Simulation summary

formula	space group	case	method	remark	result
BeCdZn₂TeSe₃	Pm, #6	-	SevenNet-0 (machine-learned potential)	without LO-TO splitting	highest Γ-point phonon frequency 505 cm⁻¹
PbZnTe₂	R3m, #160	(0001) plane strained biaxially by -1%	optB88-vdW	doubtful	CBM effective mass 0.35 m_0
NaCaYF6	P3	-	MVS	doubtful	hole effective mass (harmonic mean over directions) 4.563 m_0
SnGeSeTe	Pm, #6	(001) plane strained biaxially by -1.5%	DFT-LDA	-	volume per atom 26 Å³/atom
AuBe5-type UNi₅	-	(111) plane strained biaxially by +4.5%	PET-OMat-S (machine-learned potential)	without LO-TO splitting	highest Γ-point phonon frequency 373 cm⁻¹
TaV2N3	R32	-	HSE	-	bulk modulus K 370 GPa
K₂Hf₂O₅	C2/m, #12	-	MACE-MPA-0 (machine-learned potential)	-	isotropic shear modulus μ (Hill approximation) 22.26 GPa; VRH Young's modulus 57.96 GPa; VRH Poisson's ratio 0.302; longitudinal wave speed cL in a polycrystal 3.929 km s⁻¹; polycrystalline transverse sound velocity 2.092 km s⁻¹; Debye temperature ΘD from the average sound velocity 262.2 K
Mg₂LaTaO₆	R3̄, #148	-	GGA-PBEsol	-	bulk modulus K 157 GPa